First-principles data

Crystal, Space group, System, Functional, Remark, Result
SnC, P21/m, at 2.5 GPa, r2SCAN, -, electronic DOS in a window of about ±0.2 eV centered on the Fermi energy 0.293 states/eV per atom
NbAsO5, No. 129, -, PET-MAD-S 1.6 (machine-learned potential), without LO-TO splitting, maximum zone-center phonon frequency (no LO-TO splitting) 996 cm⁻¹
Sc4CoCu2Ga, No. 166, -, r²SCAN+rVV10, -, electronic DOS in a window of about ±0.2 eV centered on the Fermi energy 0.583 states/eV per atom
Co4CuRhAl2, No. 65, -, PBEsol+DMFT, -, largest lasting magnetic moment of any d shell in the paramagnetic regime 0.514 μ_B; largest instantaneous d-electron local moment 1.491 μ_B; quasiparticle mass enhancement factor m*/mb 1.852
RbBeAs, No. 194, at the lattice parameters of RbBeP, r²SCAN+D4, -, theoretical Eg 0.8 eV
Ba2CaRuSe6, No. 87, -, mBEEF, doubtful: it includes the strain energy of another functional's geometry, formation energy from the elements -1.2 eV per atom
BaMoSbO6, No. 163, -, PBEsol, -, atomic volume 15 A^3/atom
La2Co4MgZn, No. 38, -, PBEsol, -, net spin moment 0.5 μB per atom
Ir4Cu5Al3, No. 156, -, HSE06, -, electronic DOS in a window of about ±0.4 eV centered on the Fermi energy 0.333 states/eV per atom
Bi2AlS4I, No. 12, -, r2SCAN, doubtful, effective mass of electrons 0.25 m0
CBrN, Pmmn, on the lattice of CClN, HSE06+D3(BJ), -, theoretical minimum direct band gap 6.119 eV
SbSO, No. 139, -, MGGAC, -, electronic DOS in a window of about ±0.2 eV centered on the Fermi energy 0.051 states/eV per atom
Ti2VS3Se3, No. 8, at the lattice parameters of Mo2VS3Se3, PBEsol+DMFT, -, theoretical Eg 0.0 eV
Sr4AuIn3, Pmm2, -, r2SCAN, -, D_calc 5.431 g/cm³; nearest-neighbor distance averaged over all atoms 3.193 angstrom; unit-cell parameter a 4.444 angstrom; lattice parameter b 4.957 angstrom; c 12.38 angstrom; mean bond length between the In site and its 2 nearest neighbours 3.021 angstrom
Ba2UNiO6, No. 225, -, PBEsol+U, -, atomic volume 14 A^3/atom
Hg5SeTe4, No. 119, -, vdW-DF2, -, theoretical Eg 0.0 eV